Crystal	Case	Theory	Remark	Result
a free-standing (001) film of 6 cation layers cut from β (C2/m) Ga2O3	indexed on a 12.2 × 3.0 × 5.8 Å cell, 2×1 cell, with 1 × (3 O replaced by 2 N) on each face per 37 Å² cell	one-shot HSE06 on r²SCAN+rVV10 orbitals and geometries	not checked against measurements	surface energy σ (mean of both faces, relative to the crystal and free NH3 and H2O at 0 K) 2.64 J m-2; energy relative to the bulk β (C2/m) phase and free NH3 and H2O at 0 K 512.3 meV per cation; energy of the substituted film plus released H₂O minus that of the bare film plus consumed NH₃, per 3 O replaced by 2 N 2.784 eV; change in ionization potential relative to the bare film (from the bulk VBM, averaged over both surfaces) -1.35 eV
reaction Mo(PhEt)2* + O* → Mo(cyclo[C(CHCH3)CHCHCHCHCH])(PhEt)* + OH* on Mo(111)	PhEt: ethylbenzene	harmonic transition-state theory on rev-vdW-DF2	this method missed its lab check on barriers; a lower minimum lies just before the saddle	base-10 logarithm of the per-site forward rate constant in s⁻¹ at 200 °C and unit coverages 11.4; base-10 logarithm of the per-site forward rate constant in s⁻¹ at 300 °C and unit coverages 11.5; base-10 logarithm of the per-site forward rate constant in s⁻¹ at 400 °C and unit coverages 11.5